Task: estimate the DFT (r2SCAN) result for an In atom (bonded to 5 O; 3.60 Å from the defect) at interstitial H (charge +1; as a hydroxyl; nearest metals In at 2.7 Å, In at 2.8 Å, Zn at 2.9 Å, In at 3.2 Å and In at 3.6 Å) in a-InGaZnO4 at a low density of 4.75 g/cm³ (remark: such values missed their lab check, which had only other elements; a learned potential made the glass; includes a lasting rearrangement of the glass).
Answer: nuclear quadrupole interaction constant C_Q(¹¹⁵In) 263 MHz and asymmetry parameter η of the electric field gradient tensor 0.69